Calculated properties

- cubic Y2O3, point defect Bi_Y, charge -3, spin 1/2, on the Y site with 6 O at a mean 2.28 Å, about C1 symmetry, nucleus: Y with 6 O at 2.13 to 2.48 Å, 3.28 Å from the atom with the most spin: PBEsol on HSE06 geometries (remark: this charge is never the stable one; the isotropic part lacks core polarization) ⁸⁹Y isotropic hyperfine coupling constant -14.7 MHz, A_dip(⁸⁹Y) (A∥ = A_iso + 2A_dip) -2.22 MHz